First-principles data

compound & space group & method & lowest optical phonon at the zone centre (negative if imaginary) [cm⁻¹] & electron-phonon coupling constant λ & electrons' mean free path at 300 K [nm] \\
\hline
orthorhombic Cu3RhAl4 & Cmmm, No. 65 & DFT-PBEsol & 68.92 & 0.289 & 16.39 \\